Within r2SCAN, the (110) facet of Mg$_3$AgCu$_2$ intermetallic [P4/mmm] (6.6 Å film) (remark: doubtful) is found to have an average DOS within approximately ±0.2 eV of the Fermi level of 0.463 states/eV per atom.
Within r2SCAN, substitutional Te on the Ga site (Te$_{Ga}$) (3-fold site) in iron trigallide (FeGa$_3$) [P4$_2$/mnm] (1 in 24) (remark: doubtful) is found to have a lattice parameter a of 6.227 Å, a unit cell dimension c of 6.523 Å, an average distance from the dopant site to its 3 nearest neighbors of 2.548 Å and a change in average atomic volume of 1.782 %.
Ta substituting for Nb in Y2NbIr3 [P63/mmc] (1 in 6) was studied in PBEsol, where its average DOS within approximately ±0.4 eV of the Fermi level equals 0.676 states/eV per atom.
Within HSEsol, the (11$\bar{2}$0) facet of Co$_3$PtNi$_2$ intermetallic [P3m1] (7.7 Å film) (remark: doubtful: it includes the strain energy of another functional's geometry) is found to have a γ$_{surf}$ of 1.91 J m⁻².
YTaN$_2$O [Pmc2$_1$] was studied in r2SCAN, where its conduction-band effective mass equals 0.61 m0.
Substitutional Si on the In site (Si$_{In}$) in MgLaZnIn$_2$ intermetallic [I$\bar{4}$m2] (1 in 10) was studied in PBEsol, where its average DOS within approximately ±0.4 eV of the Fermi level equals 0.351 states/eV per atom.
CsLu$_2$Br$_7$ (cesium lutetium bromide) [Cmmm] was studied in r2SCAN, where its enthalpy of formation equals -2.17 eV per atom.
An atomically thin sheet of germanium monophosphide (GeP) [P$\bar{3}$m1] (2 layers) was studied in rev-vdW-DF2, where its cleaving energy equals 0.40 J m⁻².
Se substituting for P (site 2 of 2) in Al2NP [P3m1] (1 in 8) was studied in HSE06 (remark: doubtful), where its cell spin magnetic moment equals 0.000 Bohr magnetons and its maximum site-projected spin moment equals 0.000 Bohr magnetons.
Within HSE06, the (110) surface of ReGaSi [P4/nmm] (6.7 Å film) is found to have a WF of 4.21 eV.
The (11$\bar{2}$0) facet of SrCoNi$_2$ intermetallic [R$\bar{3}$m] (4.0 Å film) was studied in PBEsol, where its average DOS within approximately ±0.2 eV of the Fermi level equals 1.658 states/eV per atom, its spin polarisation near the Fermi level equals -74.80 % and its maximum site-projected spin moment equals 1.771 Bohr magnetons.
Within r²SCAN+rVV10, a neutral Mn vacancy (site 2 of 2) in MnBi2Te4 [P-1] (28-atom cell, from the pure elements) (remark: not the ground state; doubtful: it includes the strain energy of another functional's geometry) is found to have a ΔE$_f$ of 2.11 eV.
Within PBEsol, the (110) surface of ScCuSe2 [C2/m] (11.1 Å film) is found to have an E$_{vac}$ − E$_{VBM}$ of 5.14 eV.
The (110) facet of Zr$_3$ZnIn$_2$ intermetallic [P4/mmm] (6.5 Å film) was studied in HSE06, where its calculated energy band gap equals 0.00 eV.
The (100) surface of Sr8Ca [I4/mmm] (12.4 Å film) was studied in PBEsol, where its calculated energy band gap equals 0.00 eV.
Neutral interstitial P (P$_{i}$) in In$_5$AlP$_6$ (indium aluminum phosphide) [C2] (36-atom cell, from the pure elements) was studied in HSE06 (remark: doubtful: it includes the strain energy of another functional's geometry), where its ΔE$_f$ equals 3.11 eV.